Simulation summary

rev-vdW-DF2 run on monoclinic Bi₄Sb₂Se₉ [C2/m] finished: energy of mixing from Bi2Se3 and Sb2Se3 in the P-3m1 structure = -1.317 meV/atom
r²SCAN+rVV10 run on Hf2SnS5Se [Cm] finished: hole mass (harmonic mean over directions) = 0.505 m_e
MACE-MPA-0 (machine-learned potential) run on BaMg2AgGa [I4mm], (100) surface, 7.0 Å film finished: surface energy = 0.63 J/m²
PET-OMat-S (machine-learned potential) run on orthorhombic hafnium zirconium nitride Hf₂ZrN [Pnna], Zrᵢ⁰, 32-atom supercell, referenced to the pure elements finished: formation energy = 4.23 eV
optB88-vdW run on tetragonal intermetallic LaCu₂Zn₂ [I4/mmm] finished: density of states within about 0.4 eV of the Fermi level = 0.642 states/eV per atom
HSE06 run on tetragonal calcium iridium platinum silicide Ca₂IrPt₃Si₄ [P4̄m2], Va_{Ca}⁰, 30-atom supercell, referenced to the pure elements (remark: doubtful: it includes the strain energy of another functional's geometry) finished: formation energy = 3.53 eV
r²SCAN+SOC run on La2WN4 [Fddd], (010) surface, 5.3 Å film (remark: doubtful: it includes the strain energy of another functional's geometry) finished: surface energy = 1.19 J/m²
SevenNet-0 (machine-learned potential) run on monoclinic intermetallic BaPt₂InSn(010) slab [P2₁/m], 9.3 Å slab finished: surface energy = 0.52 J/m²
B3LYP run on monoclinic scandium oxide ScO₂ [C2/m], Se_{O} (next to 4 Sc), sublattice concentration 1/16 finished: calculated widest gap near the Fermi level = 4.570 eV, calculated gap between filled and empty levels = 4.570 eV
PBEsol run on tetragonal rubidium nickel oxide Rb₃NiO₂(100) slab [P4₂/mnm], 9.3 Å slab finished: surface energy = 0.41 J/m²
PBEsol+DMFT run on In3Ti2SnO6 [C2/m] finished: largest lasting moment of a d shell in the paramagnet = 0.552 μB, largest instantaneous moment of a d shell = 1.477 μB, mass enhancement of the quasiparticles = 1.702
GW (G₀W₀@HSE06) run on La2ScInO6 [P21/c], Pb substituting for In, 1 in 4 finished: calculated gap between filled and empty levels = 1.611 eV
RS-DDH run on trigonal Cd₃SSe₂ [P31m] finished: calculated widest gap near the Fermi level = 1.646 eV, calculated gap between filled and empty levels = 1.646 eV
r2SCAN run on tetragonal calcium lanthanum telluride CaLa₆Te₈ [I4/mmm], Va_{Te}⁰ (5-fold site), supercell of 30 atoms finished: density of states within about 0.4 eV of the Fermi level = 0.527 states/eV per atom
LDA run on monoclinic cadmium mercury zinc sulfide Cd₃HgZn₆S₁₀ [Pm] (remark: doubtful: it includes the strain energy of another functional's geometry) finished: formation energy = -0.81 eV per atom
PBEsol run on LiNbO2 [P63/mmc], Ni substituting for Li, 1 in 8 finished: substitution energy = 4.89 eV
r2SCAN run on monoclinic Pd₂AsTe(010) slab [P2₁/c], 9.7 Å slab finished: work function = 5.00 eV
LDA run on monoclinic barium strontium indium phosphide BaSrIn₄P₄ [P2/m] finished: formation energy = -0.65 eV per atom
PBEsol run on CaRuB [P4/nmm] finished: bulk modulus = 42 GPa
r2SCAN run on orthorhombic Be₄Zn₃CdS₂Te₆ [Fmm2] finished: formation energy = -0.56 eV per atom
LDA run on YSi2 [P6/mmm], Ir substituting for Si, 6.25% Ir finished: density of states within about 0.4 eV of the Fermi level = 0.404 states/eV per atom
PBEsol+SOC run on CrSCl [P3m1] finished: largest spin moment on one atom = 2.959 μB, largest orbital moment on one atom, in size = 0.019 μB
PBEsol run on Zr2CS MAX phase [P63/mmc] (remark: doubtful: the average over energy may be far from the value at the Fermi level itself, and can even change the other way) finished: density of states within about 0.4 eV of the Fermi level = 0.224 states/eV per atom
PBEsol run on chalcopyrite AgInSe₂ [I4̄2d], W_{In}, sublattice concentration 1/8 finished: substitution energy = 3.13 eV